Computed values

Compound & Symmetry & Method & Remark & Harmonic mean of the directional hole effective masses [m_0] \\
\hline
Au2In2S3Se & C2 & r²SCAN+SOC & doubtful & 1.071 \\
CsAgSeF$_{6}$ & P312 & PBEsol+D3(BJ) & doubtful & 8.969 \\
ordered Rb$_{2}$NaAs$_{0.5}$P$_{0.5}$ & P$\bar{6}$m2 & PBEsol+D3(BJ) & doubtful: the gap is so narrow that the bands may be inverted & 0.826 \\
LiTiPdAl & F-43m & WC & - & 1.195 \\